[r2SCAN+rVV10] MgHg3Te4 [I-42m]: electrons per atom (filled shells, Hg 5d) = 10, band centre from the valence band top (filled shells, Hg 5d) = -6.80 eV, electrons per atom (filled shells, Te 5s) = 1.9, band centre from the valence band top (filled shells, Te 5s) = -11.06 eV, electrons per atom (filled shells, Te 5p) = 5.0, band centre from the valence band top (filled shells, Te 5p) = -2.17 eV
[r²SCAN] Zr8CoNi2 [I4/mmm]: plasma frequency = 2.81 eV, rms Fermi velocity = 2.65 ×10⁵ m/s, resistivity times mean free path = 18.5 ×10⁻¹⁶ Ω m², lowest plasma frequency = 2.79 eV, highest plasma frequency = 2.86 eV, resistivity times mean free path along best axis = 18.2 ×10⁻¹⁶ Ω m²